DFT results

SevenNet-0 (machine-learned potential) predicts that SnSb₂O₆ (space group #146) (ordered R3 structure with 45% unlike-atom pairs) has an E_rel (reference: R3 ordering, 50% unlike pairs) of -9.040 meV/atom.
MACE-MPA-0+D3(BJ) (machine-learned potential) predicts that Ga₃ScO₆ (space group #146) (ordered R3 structure with 39% unlike-atom pairs) has an E_rel (reference: R3 ordering, 50% unlike pairs) of 0.866 meV/atom.